First-principles data

1. Li-Ta co-doped h-BN-like AlN (16.7% Li, 16.7% Ta of cation sites), constrained to be planar, 0 GPa, Al32Li8Ta8N48 quasirandom supercell, single configuration: r²SCAN (remark: not checked against measurements) lattice parameter a 3.365 angstrom, lattice parameter c 4.268 angstrom
2. α-cristobalite SiO2(101) with 4.9 single silanols per nm², reaction Y-O-H* + Zr(NMe2)4 → Y-O-Zr(NMe2)3* + HNMe2 (next cycle's ligand exchange; following O-H* + YCp3 → O-Y(C5H5)2* + CpH and then O-Y(C5H5)2* + H2O → O-Y(C5H5)(OH)* + CpH and then O-Y(C5H5)(OH)* + H2O → O-Y(OH)2* + CpH; the grafted Y is bonded to three O and one OH of the surface), 1.63 nm² cell: r2SCAN+rVV10 (remark: a surface group had already gained or lost an atom, unlike in the equation; the starting fragment isn't quite the equation's) energy of the slab's highest occupied state with respect to vacuum after reaction and desorption of any gaseous byproduct -4.94 eV, slab ε_LUMO referenced to the vacuum level (after the step, any evolved gas removed) -0.96 eV, outward dipole moment change Δμ per cell after the reaction step, relative to the surface before it, excluding any gas-phase product 0.27 e Å
3. gaseous ZnEt(iPr), name: ethyl(isopropyl)zinc: G0W0@ωB97X-D3(BJ)//ωB97X-D3(BJ) (remark: not checked against measurements) EB of occupied level 14 (numbered from the HOMO, degenerate levels grouped) 19.8 eV, EB of occupied level 15 (numbered from the HOMO, degenerate levels grouped) 22.0 eV, EB of occupied level 16 (numbered from the HOMO, degenerate levels grouped) 23.6 eV, EB of occupied level 17 (numbered from the HOMO, degenerate levels grouped) 24.3 eV
4. amorphous indium gallium oxide with an atomic In:Ga ratio of 3:1, In atom (bonded to 6 O; 3.48 Å from the defect) at an O vacancy holding one H (charge +1; as H on metal; the missing O was bonded to 3 In and 1 Ga; nearest metals In at 2.0 Å, In at 2.1 Å, Ga at 2.1 Å, In at 2.7 Å and Ga at 3.7 Å): r²SCAN (remark: such values missed their lab check, which had only other elements; a learned potential made the glass) ¹¹⁵In quadrupolar coupling constant C_Q -151 MHz, EFG asymmetry parameter η 0.73
5. clean Au(111), ordered monolayer of the carboxylic acid C12H25NO2 (R-COOH → RCOO* + ½ H2, R = 11-aminoundecyl), 3.92 × 10¹⁴ molecules/cm², 2 per cell: optB88-vdW on rev-vdW-DF2 geometries (remark: this kind of calculation missed its lab check; such changes were mostly too negative; noisy by about 0.05 eV; without the herringbone reconstruction) work function change upon coating -0.35 eV
6. Aurivillius-phase SrBi2Ta2O9 (#36), substitutional Mg on the Bi site (Mg_Bi): r²SCAN (remark: this charge state isn't settled) shortest Mg–O separation, defect charge +3 1.96 angstrom, off-center distance of the Mg dopant, charge state +3 0.50 angstrom
7. W bicrystal (bcc) with C interstitial at its asymmetric Σ27 (1 -4 1)/(-11 -4 5) boundary, 35.4°, site 26 of 77, sorted from most to least stable with an ML potential, 0.78 solute atoms nm⁻²: PBEsol (remark: not checked against measurements) segregation energy relative to the most stable bulk W site (negative = bound) -1.72 eV
8. dissociation of adsorbed Ni(CH2CHCH2)2 into adsorbed Ni(CH2CHCH2)(CH2CHCH) and H on Ni/Si-terminated NiSi(111) with 5.2 preadsorbed Cl atoms per nm², A = 1.16 nm²: harmonic transition-state theory on RPBE//rev-vdW-DF2 (remark: the barrier may be too high, as the path starts above the reactants' lowest state; the layer rearranges into a higher form than its reference, and a lower one may exist; the search may have missed a lower arrangement of the layer; may be too fast, as any rise to the separated fragments isn't counted) log₁₀ of the reaction probability per gas-surface collision at 300 °C, without blocking by the layer -22.7